Formula & Symmetry & System & Functional & Workfunction [eV] \\
\hline
tetragonal CaSr & P4/mmm, No. 123 & (110) facet, thickness t = 17.3 Å & r2SCAN+D4 & 2.6 \\
orthorhombic NiPtGe & Pmmn, No. 59 & (100) facet, thickness t = 4.2 Å & r²SCAN & 4.9 \\
cubic SnAgLi$_{2}$ & Fm-3m, No. 225 & (110) facet, thickness t = 4.6 Å & GGA-PBE & 3.4 \\
PdNi & - & (110) surface slab, roughly 8 Å in thickness, a {100} face of the cubic parent, outermost nickel substituted with copper & GGA-PBEsol & 5.0 \\